1. α-Al2O3 [R-3c], complex formed by a La substitutional on Al and a Ga substitutional on Al (La_Al–Ga_Al), charge +1, spin 1/2, about C1 symmetry, nucleus: O with 4 Al at 1.86 to 1.99 Å, 2.52 Å from the atom with the most spin: r2SCAN on HSE06 geometries (remark: in a test radical the isotropic part was over 25% off the all-electron value) isotropic ¹⁷O hyperfine coupling a -7.96 MHz, axial ¹⁷O hyperfine coupling b (A∥ = a + 2b) -9.07 MHz
2. monoclinic HfO2 [P21/c], Ag on Hf's site, charge +2, spin 1/2, about C1 symmetry, nucleus: O with 3 Hf at 2.06 to 2.11 Å, 2.61 Å from the atom with the most spin: HSE06 isotropic ¹⁷O hyperfine coupling a -13.3 MHz, axial ¹⁷O hyperfine coupling b (A∥ = a + 2b) -16.0 MHz, quadrupole coupling eQVzz/h of ¹⁷O -0.81 MHz, field-gradient asymmetry η 0.80, net spin on the atom (in its Voronoi cell) 0.093 electrons, net s spin on the atom (in its PAW sphere) 0.002 electrons